MnNiLi2O4 [No. 3] / r2SCAN+U / largest atom-resolved magnetic moment 2.72 Bohr magnetons / Js 0.52 T / min(E_non-FM) − EFM -15 meV per magnetic atom
Fe2VBr6 [P2/m] / r2SCAN+rVV10 (remark: the magnetic order is undecided) / largest atom-resolved magnetic moment 3.57 Bohr magnetons / Js 0.58 T
ReLu2O5 [No. 12] / r²SCAN / largest atom-resolved magnetic moment 0.76 Bohr magnetons / Js 0.00 T / min(E_non-FM) − EFM -117 meV per magnetic atom
GdIr2Si2 [I4/mmm] / r²SCAN / largest atom-resolved magnetic moment 7.11 Bohr magnetons / Js 0.00 T / spin polarization ratio at the Fermi energy (absolute value) 0.0 % / min(E_non-FM) − EFM -28 meV per magnetic atom
NiAs-type manganese monoxide / r2SCAN+U / largest atom-resolved magnetic moment 4.23 Bohr magnetons / Js 0.00 T / min(E_non-FM) − EFM -129.5 meV per magnetic atom; vs lab value: MnO (Fm-3m): ordered moment = 4.58 μB (for Mn)
Fe3TaB2 [No. 191] / r²SCAN / largest atom-resolved magnetic moment 1.86 Bohr magnetons / Js 0.00 T / spin polarization ratio at the Fermi energy (absolute value) 0.0 % / min(E_non-FM) − EFM -4 meV per magnetic atom
Na3Cr4F12 [R-3] / r2SCAN+U+rVV10 / largest atom-resolved magnetic moment 3.11 Bohr magnetons / Js 0.71 T / min(E_non-FM) − EFM 8 meV per magnetic atom
Rb3Mn5O12 [P-1] / r²SCAN (remark: the magnetic order is undecided) / largest atom-resolved magnetic moment 2.42 Bohr magnetons / Js 0.34 T / spin polarization ratio at the Fermi energy (absolute value) 100 % / min(E_non-FM) − EFM -14 meV per magnetic atom